DFT results

wurtzite GaN in P63mc, As on N's site next to a vacancy of Ga, charge -2, spin 1/2, about Cs symmetry, nucleus: Ga with 3 N at 1.94 to 1.97 Å and 1 As at 2.37 Å, 2.37 Å from the atom with the most spin | DFT-HSE06 | ⁶⁹Ga quadrupole coupling constant: -9.08 MHz | quadrupole asymmetry parameter: 0.86 | net spin within the atom's Voronoi cell: 0.045 electrons | s-projected spin magnetization within the atom's PAW sphere: 0.004 electrons | integrated p spin density inside the atomic PAW sphere: 0.012 electrons | d-orbital spin population in the atom's PAW sphere: 0.004 electrons
beta-gallium(III) oxide, P incorporated on the O sublattice, charge +2, spin 1/2, on the O site with 3 Ga at a mean 1.91 Å, about C1 symmetry, nucleus: Ga with 3 O at 1.80 to 1.85 Å and 1 P at 2.24 Å, 2.24 Å from the atom with the most spin | DD-PBE0 on HSE06 geometries (remark: this charge is never the stable one) | ⁶⁹Ga quadrupole coupling constant: 17.5 MHz | net spin within the atom's Voronoi cell: 0.009 electrons